Relaxed structures from a DFT study of a Si vacancy near the interface of SiO2 on the polar faces of 4H-SiC (model 3)

They can include metastable forms and reference structures, such as a clean host or a free molecule. Learned potentials proposed many of the starting structures, and made any amorphous part.

A periodic cell (C91H8O62Si118, charge -1, net moment 3 μB), relaxed in r2SCAN:
279
Lattice="11.0972 0 0 -0.4268 11.089 0 -0.2774 0.1456 26.3739" pbc="T T T"
C 4.124 4.49 0.604
C 3.274 7.477 0.589
C 0.038 0.043 0.744
C 8.034 0.78 0.669
C 5.03 1.518 0.696
C 10.134 3.003 0.725
C 7.137 3.757 0.672
C 1.157 5.213 0.746
C 5.51 9.637 0.674
C 1.961 2.175 0.751
C 9.302 5.961 0.786
C 6.316 6.702 0.755
C 0.336 8.165 0.792
C 8.514 8.974 0.815
C 2.414 10.401 0.838
Si 3.718 2.744 1.238
Si 9.775 1.255 1.277
Si 6.739 2.019 1.309
Si 0.73 3.489 1.34
Si 8.854 4.235 1.318
Si 5.853 4.975 1.305
Si 2.867 5.731 1.272
Si 8.034 7.197 1.344
Si 5.015 7.932 1.302
Si 4.189 10.876 1.283
Si -0.101 6.448 1.372
Si 2.03 8.649 1.38
Si 10.232 9.437 1.411
Si 7.177 10.175 1.369
Si 1.625 0.535 1.621
C 9.737 1.266 3.199
C 6.734 2.011 3.193
C 3.727 2.75 3.162
C 0.755 3.489 3.23
C 8.864 4.227 3.209
C 5.866 4.971 3.19
C 2.89 5.72 3.18
C 8.024 7.209 3.227
C 5.014 7.93 3.196
C 7.171 10.151 3.238
C 4.173 10.876 3.194
C -0.089 6.45 3.253
C 2.044 8.654 3.264
C 10.183 9.416 3.286
C 1.617 0.533 3.409
Si 6.306 0.286 3.848
Si 8.447 2.5 3.837
Si 5.443 3.244 3.819
Si 2.467 3.99 3.838
Si 7.587 5.465 3.836
Si 4.59 6.203 3.838
Si 3.348 1.036 3.889
Si 0.319 1.786 3.916
Si 10.575 4.726 3.867
Si 1.619 6.931 3.886
Si 9.734 7.685 3.888
Si 6.727 8.42 3.855
Si 3.747 9.156 3.868
Si 8.885 10.643 3.879
Si 0.775 9.875 3.956
C 6.307 0.279 5.735
C 8.448 2.501 5.73
C 5.455 3.241 5.709
C 2.477 3.987 5.739
C 7.595 5.465 5.721
C 4.599 6.2 5.73
C 6.724 8.413 5.749
C 3.337 1.031 5.766
C 0.332 1.783 5.796
C 10.588 4.73 5.758
C 1.629 6.931 5.779
C 9.733 7.683 5.777
C 3.746 9.156 5.759
C 0.772 9.888 5.827
C 8.876 10.638 5.768
Si 6.733 2.008 6.348
Si 5.882 4.966 6.349
Si 1.623 0.545 6.418
Si 9.722 1.278 6.394
Si 3.761 2.762 6.382
Si 0.777 3.514 6.41
Si 8.878 4.234 6.357
Si 2.914 5.696 6.41
Si -0.077 6.451 6.411
Si 8.017 7.186 6.375
Si 5.012 7.915 6.391
Si 2.052 8.65 6.433
Si 10.152 9.405 6.423
Si 7.159 10.136 6.379
Si 4.176 10.879 6.385
C 6.735 2.001 8.219
C 3.763 2.752 8.246
C 8.896 4.239 8.231
C 5.905 4.967 8.208
C 1.615 0.551 8.306
C 9.726 1.278 8.266
C 0.789 3.524 8.305
C 2.925 5.691 8.299
C -0.065 6.461 8.304
C 8.023 7.194 8.253
C 4.998 7.906 8.283
C 2.044 8.653 8.325
C 10.148 9.416 8.308
C 7.154 10.128 8.262
C 4.167 10.869 8.259
Si 7.179 3.737 8.822
Si 10.996 0.057 8.941
Si 8.013 0.773 8.869
Si 5.015 1.515 8.863
Si 2.073 2.287 8.938
Si 10.17 3.006 8.886
Si 9.312 5.97 8.887
Si 6.312 6.688 8.873
Si 8.443 8.908 8.926
Si 5.436 9.631 8.892
Si 2.461 10.392 8.926
Si 4.221 4.457 8.998
Si 1.243 5.253 8.976
Si 3.289 7.381 8.981
Si 0.327 8.192 8.962
C 8 0.761 10.741
C 5.003 1.513 10.736
C 7.176 3.73 10.677
C 6.293 6.69 10.74
C 10.976 0.074 10.848
C 2.061 2.307 10.836
C 10.177 3.025 10.761
C 9.313 5.983 10.766
C 8.437 8.903 10.832
C 5.397 9.607 10.772
C 2.441 10.404 10.816
C 1.307 5.348 10.918
C 3.183 7.285 10.937
C 0.306 8.227 10.879
Si 5.774 4.9 11.206
Si 6.712 2.017 11.278
Si 8.868 4.249 11.307
Si 1.603 0.581 11.447
Si 9.669 1.309 11.434
Si 3.819 2.852 11.425
Si 0.786 3.56 11.425
Si 7.99 7.149 11.426
Si 4.97 7.854 11.399
Si 7.126 10.121 11.387
Si 4.154 10.891 11.388
Si -0.103 6.502 11.487
Si 2.012 8.701 11.514
Si 10.122 9.453 11.519
C 2.537 6.005 11.631
C 6.682 2.006 13.091
C 8.863 4.267 13.127
C 5.777 4.987 13.062
C 2.774 5.761 13.211
C 1.579 0.614 13.331
C 0.674 3.542 13.29
C 7.989 7.121 13.338
C 4.989 7.891 13.264
C 7.107 10.115 13.263
C 4.163 10.898 13.269
C 9.589 1.317 13.367
C -0.112 6.511 13.405
C 2.037 8.76 13.44
C 3.762 2.805 13.46
C 10.121 9.477 13.486
Si 6.292 0.344 13.768
Si 0.216 1.823 13.846
Si 7.463 5.282 13.833
Si 4.545 6.142 13.76
Si 6.703 8.35 13.827
Si 3.337 1.053 13.904
Si 8.237 2.673 13.87
Si 5.596 3.317 13.866
Si 10.464 4.776 13.881
Si 2.36 3.965 13.964
Si 1.607 7.033 14.009
Si 9.662 7.701 14.016
Si 3.819 9.179 13.956
Si 8.745 10.674 13.997
Si 0.769 10.027 14.077
C 7.096 3.753 15.082
O 6.407 0.536 15.394
O 4.607 5.88 15.395
O 3.42 0.842 15.531
O 0.099 1.929 15.466
O 10.142 4.814 15.515
H 9.628 7.67 15.501
O 6.666 8.222 15.456
O 2.046 3.744 15.629
O 1.821 7.197 15.65
O 4.19 9.154 15.591
O 8.423 10.664 15.637
O 0.97 10.289 15.732
H 7.093 3.792 16.166
Si 7.067 11.071 16.449
Si 1.047 2.733 16.493
Si 5.505 8.713 16.469
Si 2.379 0.212 16.587
Si 4.594 5.992 16.999
Si 10.472 4.918 17.086
Si 1.825 6.783 17.211
O 1.743 1.534 17.318
O 6.262 9.907 17.276
O 0.464 6.018 17.433
O 5.14 7.466 17.438
O 7.875 1.161 17.472
O 0.067 3.518 17.52
O 3.086 5.838 17.531
O 5.421 4.808 17.715
O 2.68 10.561 17.818
O 9.279 5.465 18.05
O 1.815 7.873 18.414
Si 7.567 1.664 18.949
O 6.996 3.175 18.967
Si 5.679 4.099 19.142
Si 9.617 6.262 19.45
O 10.496 7.645 19.443
Si 2.561 10.537 19.427
O 4.438 3.173 19.623
O 6.499 0.687 19.698
Si 0.901 8.22 19.718
O 8.961 1.621 19.78
O 3.819 9.62 19.913
O 1.142 9.831 19.854
O 8.177 6.681 20.036
O 3.048 0.936 20.084
O 5.95 5.243 20.253
O 10.428 5.165 20.352
O 5.877 7.885 20.506
Si 3.829 2.186 20.764
Si 6.749 6.548 20.766
Si 4.765 8.941 21.034
O 1.357 7.618 21.168
Si 6.258 0.61 21.31
Si 9.035 1.688 21.387
O 5.012 1.562 21.684
O 2.901 3.052 21.758
O 9.413 3.181 21.832
Si 10.348 4.493 21.817
O 5.558 10.168 21.759
O 10.11 0.652 21.995
O 7.589 1.236 21.99
O 3.81 8.127 22.044
O 2.79 5.697 22.098
Si 2.464 7.275 22.299
O 7.056 6.335 22.35
O 0.681 4.152 22.463
Si 2.286 4.256 22.635
O 9.615 5.568 22.751
O 8.739 9.633 23.254
Si 8.221 5.982 23.408
Si 9.497 11.055 23.442
O 2.014 7.596 23.861
O -0.129 11.024 24.109
O 2.702 4.187 24.214
O 8.633 7.267 24.278
Si 8.05 8.736 24.416
O 9.024 0.828 24.461
O 7.766 4.893 24.483
O 6.443 8.62 24.513
O 5.277 4.128 24.606
O 7.133 2.42 24.662
O 3.955 9.108 24.686
O 5.955 11.1 24.666
O 4.074 6.402 24.755
Si 3.916 4.819 25.115
Si 3.165 7.728 25.056
Si 7.59 0.986 25.194
Si 6.755 3.869 25.198
Si 5.38 9.671 25.196
Si 0.821 0.384 25.565
O 1.366 1.957 25.701
O 8.547 9.418 25.786
O 1.743 10.535 25.785
H 4.758 1.646 25.971
H 9.895 3.17 26.001
H 0.826 5.352 26.02
H 6.058 6.848 26.034
H 9.062 6.124 26.07
H 0.058 8.323 26.069

A periodic cell (C91H8O62Si118, charge -1, net moment 1 μB), relaxed in r2SCAN:
279
Lattice="11.0972 0 0 -0.4268 11.089 0 -0.2774 0.1456 26.3739" pbc="T T T"
C 4.136 4.502 0.602
C 3.287 7.489 0.587
C 0.053 0.057 0.744
C 8.048 0.794 0.663
C 5.043 1.531 0.695
C 10.15 3.015 0.719
C 7.15 3.769 0.667
C 1.17 5.225 0.742
C 6.329 6.716 0.748
C 5.521 9.652 0.67
C 1.975 2.188 0.75
C 9.316 5.975 0.776
C 0.349 8.178 0.79
C 8.528 8.988 0.808
C 2.428 10.414 0.837
Si 3.731 2.757 1.237
Si 9.789 1.269 1.274
Si 6.753 2.032 1.305
Si 0.744 3.502 1.339
Si 8.87 4.247 1.307
Si 5.866 4.989 1.298
Si 2.879 5.743 1.269
Si 8.048 7.212 1.334
Si 5.028 7.947 1.297
Si 4.201 10.891 1.284
Si -0.087 6.461 1.368
Si 2.044 8.663 1.378
Si 10.246 9.451 1.409
Si 7.191 10.188 1.363
Si 1.641 0.549 1.623
C 9.752 1.28 3.197
C 6.748 2.024 3.188
C 3.741 2.766 3.161
C 0.771 3.503 3.23
C 8.883 4.238 3.196
C 5.882 4.986 3.182
C 2.903 5.734 3.176
C -0.076 6.464 3.249
C 8.04 7.227 3.214
C 5.027 7.948 3.189
C 7.185 10.166 3.232
C 4.184 10.894 3.196
C 2.057 8.67 3.262
C 10.198 9.432 3.284
C 1.635 0.549 3.413
Si 6.319 0.3 3.845
Si 8.461 2.514 3.831
Si 5.458 3.258 3.812
Si 2.483 4.005 3.839
Si 7.611 5.483 3.815
Si 4.603 6.221 3.826
Si 6.741 8.435 3.847
Si 3.365 1.058 3.898
Si 0.333 1.8 3.918
Si 10.591 4.74 3.863
Si 1.632 6.947 3.882
Si 9.749 7.701 3.883
Si 3.76 9.173 3.865
Si 8.898 10.657 3.876
Si 0.789 9.892 3.958
C 6.319 0.292 5.731
C 8.46 2.515 5.724
C 5.472 3.259 5.701
C 2.493 4.004 5.743
C 7.63 5.486 5.688
C 4.613 6.22 5.712
C 6.738 8.427 5.74
C 3.355 1.062 5.786
C 0.345 1.799 5.799
C 10.606 4.743 5.755
C 1.641 6.951 5.774
C 9.75 7.701 5.773
C 3.757 9.176 5.756
C 0.786 9.91 5.831
C 8.887 10.652 5.766
Si 6.744 2.019 6.343
Si 8.893 4.248 6.348
Si 5.92 4.994 6.296
Si 1.638 0.568 6.429
Si 9.733 1.291 6.392
Si 3.782 2.796 6.404
Si 0.792 3.527 6.413
Si 2.927 5.718 6.398
Si -0.064 6.465 6.407
Si 8.034 7.202 6.364
Si 5.024 7.932 6.382
Si 2.064 8.669 6.433
Si 10.165 9.423 6.424
Si 7.17 10.148 6.376
Si 4.19 10.896 6.392
C 5.972 5.006 8.12
C 6.739 2.006 8.212
C 8.907 4.245 8.222
C 8.041 7.209 8.242
C 1.634 0.578 8.319
C 9.734 1.287 8.264
C 3.794 2.81 8.299
C 0.802 3.535 8.311
C 2.939 5.711 8.287
C -0.053 6.472 8.301
C 5.005 7.918 8.271
C 2.051 8.668 8.326
C 10.159 9.433 8.31
C 7.16 10.136 8.259
C 4.174 10.886 8.266
Si 7.183 3.744 8.799
Si -0.089 0.073 8.946
Si 8.019 0.779 8.866
Si 5.024 1.528 8.893
Si 10.177 3.014 8.883
Si 4.337 4.566 8.92
Si 9.318 5.976 8.877
Si 6.33 6.703 8.86
Si 8.45 8.917 8.922
Si 5.441 9.637 8.893
Si 2.469 10.403 8.934
Si 2.097 2.317 8.962
Si 1.255 5.262 8.972
Si 3.296 7.396 8.98
Si 0.333 8.203 8.962
C 7.998 0.748 10.738
C 7.103 3.711 10.651
C 6.252 6.64 10.717
C 4.997 1.46 10.76
C 10.158 3.024 10.756
C 9.296 5.973 10.753
C 8.424 8.887 10.828
C 5.393 9.583 10.773
C 2.434 10.394 10.824
C -0.116 0.08 10.854
C 2.094 2.337 10.863
C 1.299 5.343 10.917
C 3.171 7.277 10.937
C 0.296 8.22 10.878
Si 5.555 4.774 11.12
Si 6.699 1.993 11.274
Si 8.82 4.242 11.284
Si 9.66 1.305 11.432
Si 0.778 3.564 11.432
Si 7.953 7.121 11.403
Si 4.968 7.825 11.388
Si 7.116 10.108 11.383
Si 4.15 10.857 11.399
Si 1.616 0.589 11.459
Si -0.12 6.494 11.48
Si 2.001 8.69 11.519
Si 10.112 9.446 11.517
Si 3.87 2.805 11.57
C 2.526 5.99 11.637
C 5.727 4.955 13.002
C 6.666 1.993 13.092
C 8.841 4.26 13.102
C 2.755 5.744 13.222
C 1.566 0.599 13.344
C 0.656 3.53 13.296
C 7.962 7.101 13.323
C 4.975 7.87 13.258
C 7.095 10.102 13.261
C 4.153 10.871 13.283
C 9.57 1.311 13.367
C -0.131 6.499 13.396
C 2.022 8.745 13.447
C 10.102 9.464 13.48
C 3.745 2.755 13.552
Si 6.28 0.329 13.771
Si 0.199 1.809 13.85
Si 7.424 5.27 13.773
Si 4.531 6.119 13.75
Si 6.684 8.336 13.82
Si 3.324 1.012 13.947
Si 8.217 2.674 13.854
Si 5.575 3.309 13.869
Si 10.441 4.767 13.873
Si 2.341 3.941 13.991
Si 1.586 7.017 14.013
Si 9.637 7.683 14.004
Si 3.808 9.154 13.961
Si 8.729 10.663 13.994
Si 0.746 10.008 14.082
C 7.072 3.784 15.056
O 6.403 0.532 15.396
O 4.614 5.866 15.389
O 6.664 8.211 15.449
O 0.071 1.908 15.467
O 10.125 4.809 15.509
H 9.601 7.652 15.488
O 3.406 0.761 15.566
O 4.181 9.117 15.597
O 8.414 10.653 15.635
O 2.007 3.73 15.654
O 1.78 7.18 15.656
O 0.92 10.262 15.741
H 7.066 3.84 16.14
Si 7.06 11.06 16.449
Si 1.009 2.708 16.505
Si 5.505 8.693 16.469
Si 2.334 0.171 16.607
Si 4.595 5.978 16.994
Si 10.451 4.9 17.083
Si 1.808 6.764 17.217
O 1.706 1.505 17.324
O 6.255 9.894 17.273
O 5.156 7.444 17.439
O 7.869 1.15 17.473
O 0.013 3.485 17.52
O 3.086 5.838 17.524
O 0.469 5.967 17.456
O 5.409 4.787 17.715
O 2.63 10.525 17.84
O 9.26 5.466 18.038
O 1.793 7.854 18.421
Si 7.563 1.654 18.95
O 6.987 3.163 18.971
Si 5.667 4.084 19.144
Si 9.602 6.249 19.444
O 10.48 7.632 19.449
Si 2.538 10.52 19.449
O 4.428 3.155 19.625
O 6.499 0.673 19.699
Si 0.886 8.198 19.731
O 8.958 1.619 19.779
O 3.81 9.615 19.92
O 1.127 9.807 19.888
O 8.161 6.666 20.03
O 3.03 0.922 20.097
O 10.412 5.148 20.341
O 5.935 5.229 20.254
O 5.864 7.873 20.503
Si 3.821 2.171 20.771
Si 6.735 6.536 20.763
Si 4.759 8.932 21.037
O 1.344 7.587 21.176
Si 6.259 0.598 21.311
Si 9.034 1.686 21.386
O 5.009 1.546 21.685
O 2.899 3.041 21.768
O 9.408 3.178 21.837
Si 10.344 4.489 21.813
O 5.559 10.155 21.76
O 10.119 0.658 21.991
O 7.59 1.225 21.989
O 3.801 8.123 22.046
O 2.799 5.688 22.104
O 7.049 6.331 22.347
Si 2.461 7.264 22.304
O 0.68 4.155 22.458
Si 2.285 4.25 22.639
O 9.613 5.569 22.742
O 8.754 9.643 23.25
Si 8.222 5.99 23.401
Si 9.511 11.065 23.44
O 2.017 7.593 23.866
O -0.115 11.039 24.108
O 2.704 4.188 24.219
O 8.639 7.277 24.263
Si 8.063 8.748 24.411
O 9.036 0.837 24.457
O 7.768 4.91 24.485
O 6.456 8.635 24.513
O 5.281 4.129 24.604
O 7.149 2.433 24.654
O 3.967 9.114 24.681
O 5.964 11.114 24.662
O 4.083 6.406 24.751
Si 3.922 4.824 25.112
Si 3.176 7.734 25.054
Si 7.601 0.998 25.189
Si 6.762 3.878 25.193
Si 5.389 9.684 25.192
Si 0.836 0.397 25.565
O 1.38 1.97 25.702
O 8.567 9.427 25.779
O 1.758 10.55 25.784
H 4.768 1.658 25.97
H 9.918 3.178 25.994
H 0.838 5.363 26.017
H 6.069 6.861 26.027
H 9.08 6.139 26.061
H 0.072 8.337 26.066

A periodic cell (C91H8O62Si118), relaxed in r2SCAN:
279
Lattice="11.0972 0 0 -0.4268 11.089 0 -0.2774 0.1456 26.3739" pbc="T T T"
C 4.135 4.498 0.606
C 3.286 7.485 0.591
C 0.052 0.054 0.748
C 8.047 0.79 0.667
C 5.042 1.527 0.699
C 10.148 3.012 0.724
C 7.149 3.766 0.672
C 1.169 5.221 0.747
C 5.519 9.649 0.675
C 1.974 2.184 0.755
C 9.315 5.971 0.783
C 6.327 6.712 0.755
C 0.348 8.174 0.794
C 8.526 8.983 0.812
C 2.427 10.41 0.843
Si 3.729 2.754 1.237
Si 9.788 1.264 1.273
Si 6.752 2.029 1.306
Si 0.743 3.498 1.339
Si 8.867 4.244 1.31
Si 5.864 4.984 1.3
Si 2.88 5.74 1.269
Si 8.046 7.208 1.337
Si 5.026 7.943 1.298
Si 4.2 10.887 1.284
Si -0.088 6.458 1.369
Si 2.043 8.657 1.379
Si 10.245 9.447 1.407
Si 7.189 10.185 1.363
Si 1.639 0.545 1.624
C 9.749 1.276 3.2
C 6.745 2.021 3.194
C 3.74 2.763 3.167
C 0.769 3.499 3.234
C 8.879 4.236 3.204
C 5.879 4.982 3.189
C 2.902 5.729 3.182
C 8.038 7.221 3.223
C 5.025 7.943 3.196
C 7.183 10.162 3.236
C 4.182 10.89 3.202
C -0.075 6.46 3.255
C 2.056 8.664 3.269
C 10.196 9.427 3.286
C 1.633 0.545 3.418
Si 6.317 0.296 3.844
Si 8.458 2.51 3.83
Si 5.455 3.255 3.814
Si 2.48 4.002 3.838
Si 7.605 5.478 3.82
Si 4.601 6.216 3.829
Si 6.739 8.431 3.847
Si 3.362 1.054 3.896
Si 0.33 1.796 3.915
Si 10.588 4.736 3.861
Si 1.633 6.941 3.885
Si 9.749 7.697 3.881
Si 3.758 9.169 3.865
Si 8.896 10.653 3.874
Si 0.787 9.887 3.955
C 6.316 0.289 5.736
C 8.458 2.511 5.729
C 5.468 3.255 5.711
C 2.49 4 5.75
C 7.619 5.48 5.705
C 4.611 6.214 5.726
C 6.736 8.424 5.745
C 3.352 1.058 5.791
C 0.342 1.794 5.8
C 10.603 4.74 5.757
C 1.644 6.942 5.787
C 9.75 7.695 5.775
C 3.755 9.173 5.762
C 0.785 9.902 5.833
C 8.886 10.647 5.768
Si 6.743 2.015 6.34
Si 8.892 4.243 6.345
Si 5.911 4.987 6.31
Si 1.632 0.559 6.421
Si 9.731 1.286 6.388
Si 3.776 2.79 6.398
Si 0.786 3.522 6.408
Si 2.928 5.708 6.406
Si -0.065 6.46 6.406
Si 8.034 7.2 6.359
Si 5.022 7.932 6.379
Si 2.063 8.664 6.432
Si 10.163 9.418 6.42
Si 7.169 10.145 6.372
Si 4.188 10.893 6.389
C 6.737 2.005 8.217
C 8.909 4.244 8.224
C 5.955 4.997 8.161
C 8.044 7.208 8.241
C 1.626 0.566 8.316
C 9.73 1.283 8.265
C 3.783 2.801 8.306
C 0.796 3.53 8.31
C 2.947 5.694 8.319
C -0.052 6.467 8.304
C 5.003 7.92 8.275
C 2.051 8.661 8.33
C 10.158 9.426 8.31
C 7.159 10.134 8.261
C 4.171 10.886 8.27
Si 7.197 3.737 8.794
Si 6.335 6.718 8.839
Si 11.001 0.065 8.942
Si 8.018 0.775 8.863
Si 5.022 1.526 8.882
Si 2.075 2.3 8.945
Si 10.174 3.008 8.879
Si 4.319 4.527 8.949
Si 9.322 5.975 8.876
Si 8.451 8.918 8.919
Si 5.44 9.642 8.89
Si 2.464 10.397 8.931
Si 1.248 5.255 8.978
Si 3.295 7.394 8.984
Si 0.332 8.198 8.963
C 7.989 0.753 10.738
C 7.141 3.72 10.65
C 6.279 6.687 10.708
C 4.988 1.499 10.76
C 2.043 2.306 10.848
C 10.158 3.018 10.755
C 9.302 5.977 10.756
C 8.424 8.895 10.83
C 5.389 9.598 10.773
C 2.431 10.394 10.823
C 10.965 0.071 10.854
C 1.294 5.337 10.922
C 3.174 7.267 10.939
C 0.296 8.219 10.881
Si 5.736 4.909 11.1
Si 6.706 2.003 11.277
Si 8.848 4.244 11.286
Si 9.653 1.303 11.437
Si 0.757 3.561 11.434
Si 7.981 7.142 11.409
Si 4.956 7.846 11.394
Si 7.115 10.114 11.388
Si 4.143 10.865 11.402
Si 1.586 0.563 11.459
Si 3.754 2.718 11.537
Si -0.117 6.496 11.489
Si 1.999 8.688 11.521
Si 10.11 9.443 11.524
C 2.521 5.98 11.641
C 5.713 4.945 12.961
C 6.663 1.99 13.087
C 8.838 4.259 13.103
C 2.745 5.746 13.219
C 1.556 0.598 13.34
C 0.644 3.53 13.295
C 7.955 7.101 13.325
C 4.972 7.872 13.257
C 7.09 10.103 13.262
C 4.147 10.879 13.281
C 9.563 1.312 13.374
C -0.134 6.5 13.407
C 2.019 8.748 13.441
C 3.731 2.77 13.484
C 10.098 9.462 13.488
Si 4.52 6.12 13.741
Si 6.277 0.328 13.777
Si 5.569 3.304 13.841
Si 7.424 5.269 13.765
Si 6.68 8.34 13.826
Si 3.312 1.014 13.934
Si 0.191 1.81 13.859
Si 8.212 2.675 13.855
Si 10.434 4.767 13.886
Si 2.326 3.951 13.98
Si 1.585 7.025 14.02
Si 9.634 7.683 14.018
Si 3.801 9.158 13.963
Si 8.724 10.661 14.004
Si 0.746 10.008 14.089
C 7.045 3.794 15.039
O 6.406 0.542 15.395
O 4.642 5.841 15.368
O 0.074 1.915 15.473
O 10.098 4.792 15.512
H 9.587 7.649 15.5
O 6.656 8.208 15.45
O 3.402 0.812 15.552
O 2.024 3.72 15.634
O 1.818 7.203 15.648
O 4.181 9.133 15.589
O 8.407 10.649 15.639
O 0.946 10.272 15.738
H 7.03 3.853 16.122
Si 1.021 2.714 16.508
Si 5.496 8.694 16.471
Si 7.055 11.063 16.459
Si 2.354 0.188 16.609
Si 4.596 5.961 16.982
Si 10.448 4.909 17.084
Si 1.82 6.767 17.209
O 1.716 1.513 17.326
O 6.245 9.894 17.271
O 0.456 6.003 17.394
O 5.133 7.437 17.421
O 7.869 1.153 17.473
O 0.04 3.508 17.52
O 3.08 5.809 17.487
O 5.417 4.781 17.705
O 2.663 10.538 17.828
O 9.267 5.466 18.048
O 1.82 7.837 18.425
Si 7.568 1.656 18.956
O 6.995 3.166 18.965
Si 5.676 4.086 19.144
O 10.498 7.631 19.436
Si 2.557 10.524 19.442
Si 9.61 6.255 19.455
O 4.435 3.161 19.623
O 6.502 0.676 19.699
Si 0.9 8.199 19.727
O 8.964 1.616 19.779
O 3.821 9.613 19.915
O 1.141 9.81 19.859
O 8.172 6.678 20.037
O 3.043 0.927 20.087
O 5.946 5.239 20.242
O 10.425 5.155 20.346
O 5.872 7.878 20.502
Si 3.828 2.176 20.77
Si 6.743 6.542 20.766
Si 4.766 8.934 21.04
O 1.352 7.6 21.176
Si 6.263 0.601 21.313
Si 9.04 1.685 21.387
O 5.015 1.552 21.684
O 2.902 3.044 21.764
O 9.411 3.179 21.831
Si 10.349 4.489 21.816
O 5.561 10.159 21.764
O 10.123 0.657 21.995
O 7.595 1.227 21.989
O 3.808 8.123 22.047
O 2.798 5.69 22.103
O 7.051 6.329 22.349
Si 2.466 7.266 22.305
O 0.683 4.152 22.463
Si 2.287 4.251 22.638
O 9.614 5.567 22.744
O 8.753 9.64 23.254
Si 8.223 5.988 23.404
Si 9.512 11.062 23.441
O 2.019 7.593 23.867
O -0.114 11.033 24.111
O 2.705 4.187 24.219
O 8.641 7.274 24.269
Si 8.064 8.744 24.414
O 9.039 0.833 24.464
O 7.768 4.91 24.491
O 6.457 8.631 24.52
O 5.281 4.124 24.61
O 7.152 2.431 24.66
O 3.966 9.113 24.687
O 5.964 11.111 24.668
O 4.086 6.405 24.758
Si 3.922 4.822 25.112
Si 3.176 7.731 25.054
Si 7.603 0.995 25.189
Si 6.763 3.876 25.194
Si 5.389 9.682 25.193
Si 0.836 0.393 25.565
O 1.38 1.966 25.708
O 8.568 9.422 25.785
O 1.757 10.544 25.791
H 4.768 1.655 25.974
H 9.913 3.177 26
H 0.839 5.36 26.022
H 6.068 6.858 26.034
H 9.077 6.136 26.067
H 0.072 8.332 26.07
